H1 Li1 O1 (space group P4/nmm) | DFT-PBE (remark: doubtful: it includes the strain energy of another functional's geometry) | formation enthalpy: -1.55 eV atom⁻¹; vs observed: formation enthalpy = -484.93 kJ/mol (298.15 K)
HfZrGe2O8 (space group I-4) | DFT-r2SCAN | formation enthalpy: -2.82 eV atom⁻¹
CsCl-type MgDy | DFT-PBEsol | formation enthalpy: 0.08 eV atom⁻¹
In6 O12 W1 (space group R-3) | DFT-r2SCAN | formation enthalpy: -1.96 eV atom⁻¹
C11b NbSi<sub>2</sub> | MACE-MPA-0 (machine-learned potential) | formation enthalpy: -0.47 eV atom⁻¹; vs observed: NbSi2 (P6222): formation enthalpy = -138 kJ/mol (298 K)
YSi2 (space group P6/mmm) | PET-MAD-S 1.6 (machine-learned potential) | formation enthalpy: -0.56 eV atom⁻¹
Bi3SbTe6 (space group Cm), sheet, 1 layer | PBE+D3(BJ) | formation enthalpy: -0.11 eV atom⁻¹
Al3 C3 Zn1 (space group R3m) | DFT-r2SCAN (remark: doubtful: it includes the strain energy of another functional's geometry) | formation enthalpy: 0.05 eV atom⁻¹
Ge2 Hf1 (space group Cmcm) | DFT-PBEsol | formation enthalpy: -0.57 eV atom⁻¹
Cd1 Dy1 La1 Zn1 (space group F-43m) | SevenNet-l3i5 (machine-learned potential) | formation enthalpy: -0.30 eV atom⁻¹
Sn2SeTe (space group R-3m) | DFT-r2SCAN (remark: doubtful: it includes the strain energy of another functional's geometry) | formation enthalpy: -0.33 eV atom⁻¹
Al1 In4 P3 Sb2 (space group R3m) | DFT-r2SCAN (remark: doubtful: it includes the strain energy of another functional's geometry) | formation enthalpy: -0.31 eV atom⁻¹
Cd3 S2 Se1 (space group C2/m) | DFT-PBEsol | formation enthalpy: -0.51 eV atom⁻¹
Fe1 Ge1 Rh1 (space group P-62m) | DFT-PBEsol | formation enthalpy: -0.22 eV atom⁻¹
S9 Sb8 Se3 (space group Pm) | SevenNet-0+D3(BJ) (machine-learned potential) | formation enthalpy: -0.37 eV atom⁻¹
AlIn2GaN2As2 (space group P2) | DFT-PBE | formation enthalpy: -0.09 eV atom⁻¹
Ga1 Ge2 Sb1 Se1 Te4 (space group P3m1) | DFT (LDA) (remark: doubtful: it includes the strain energy of another functional's geometry) | formation enthalpy: -0.09 eV atom⁻¹
O5 Ta2 (space group Cmmm) | DFT-PBE | formation enthalpy: -2.84 eV atom⁻¹; vs observed: O5 Ta2 (phase not stated): formation enthalpy = -489 kcal/mol (298 K)
PbSO3 (space group P21/m) | DFT-PBE (remark: doubtful: it includes the strain energy of another functional's geometry) | formation enthalpy: -1.26 eV atom⁻¹; vs observed: PbSO3 (phase not stated): formation enthalpy = -669.9 kJ/mol (298 K)
Ga1 Hf2 (space group I4/mcm) | DFT-PBEsol (remark: doubtful: it includes the strain energy of another functional's geometry) | formation enthalpy: -0.41 eV atom⁻¹
In2VPO8 (space group Amm2) | MS2 (remark: doubtful: it includes the strain energy of another functional's geometry) | formation enthalpy: -2.02 eV atom⁻¹
eta-Ta2N3 (space group Pnma) | MACE-MPA-0 (machine-learned potential) | formation enthalpy: -1.11 eV atom⁻¹
Mo1 Re1 S2 Te2 (space group Imm2) | PET-OMat-S (machine-learned potential) | formation enthalpy: -0.54 eV atom⁻¹
Mg3 S8 Zn5 (space group Pm) | DFT-PBE (remark: doubtful: it includes the strain energy of another functional's geometry) | formation enthalpy: -1.01 eV atom⁻¹
Al1 Ga3 La4 O12 (space group R-3) | PBE+D3 (remark: doubtful: it includes the strain energy of another functional's geometry) | formation enthalpy: -2.84 eV atom⁻¹
Bi1 Ga1 Ni2 (space group Pmc2<sub>1</sub>) | DFT-PBEsol | formation enthalpy: -0.11 eV atom⁻¹
Al1 In3 (space group Pm-3m) | DFT-PBE | formation enthalpy: 0.12 eV atom⁻¹
Ge1 O4 Sn1 (space group P2<sub>1</sub>/m) | DFT (LDA) | formation enthalpy: -1.79 eV atom⁻¹
La1 O6 Sc1 Y2 (space group R3) | SevenNet-0 (machine-learned potential) | formation enthalpy: -3.50 eV atom⁻¹
Mo1 S2 Te2 W1 (space group Cm), two-dimensional crystal, 1L | rVV10 | formation enthalpy: -0.40 eV atom⁻¹
In1 O3 Sc1 (space group R3c) | LAK | formation enthalpy: -2.92 eV atom⁻¹
Ge1 Si3 Ti1 V1 (space group C2) | DFT-PBEsol | formation enthalpy: -0.54 eV atom⁻¹